First-principles data

| Compound | System | Theory | Remark | Segregation energy from a substitutional site in bulk Mo (negative if bound) (most stable site) [eV] |
|---|---|---|---|---|
| Ca-doped Σ5 (310)[001] symmetric tilt grain boundary of bcc Mo | one solute atom per 0.78 nm² | DFT (r2SCAN) | this method missed its lab check | -1.05 |